DFT results

α-cristobalite SiO2(101) with 4.9 single silanols per nm², surface O atom (bonded to Si, and to Hf of the adsorbate; 0.3 Å below the adsorbate-free surface's top heavy atom) beside the adsorbed product of the step O-Hf(NEtMe)3* + H2 → O-HfH(NEtMe)2* + HNEtMe (earlier: Hf(NEtMe)4 binds at O-H and loses NEtMe as HNEtMe), coverage 0.61 per nm²
functional: r2SCAN+rVV10
remark: the product may have lower forms
O-Si bond distance: 1.59 Å
bond length between surface O and adsorbate Hf: 1.96 Å